Calculated properties

Within r²SCAN, the calcium lanthanum rhodium oxide CaLa2RhO6 (P21/c) is found to have a bulk modulus of 150 GPa.